Crystal & Symmetry & Case & Functional & Result \\
\hline
orthorhombic Ni$_6$PdCo$_5$ & No. 65 & neutral Co monovacancy (site 1 of 3), supercell size: 36 atoms & PBEsol & electronic DOS in a window of about ±0.4 eV centered on the Fermi energy 1.171 states/eV per atom; spin polarization near the Fermi level -67.76 %; total magnetic moment per cell 37.43 μB; maximum spin magnetic moment on a single atom 1.860 μB \\
tetragonal Zn$_2$MnBa$_2$As$_2$O$_2$ & No. 139 & - & HSE06 & electronic DOS in a window of about ±0.4 eV centered on the Fermi energy 0.037 states/eV per atom; spin polarization near the Fermi level 43.64 %; maximum spin magnetic moment on a single atom 4.244 μB \\
hexagonal Co$_{12}$Mo$_2$TaTi & No. 187 & neutral Ta-on-Mo antisite, supercell size: 48 atoms & OFR2 & electronic DOS in a window of about ±0.4 eV centered on the Fermi energy 0.954 states/eV per atom \\
tetragonal Al$_2$CuNb & No. 123 & neutral Al monovacancy, supercell size: 32 atoms & r²SCAN+SOC & electronic DOS in a window of about ±0.4 eV centered on the Fermi energy 0.336 states/eV per atom \\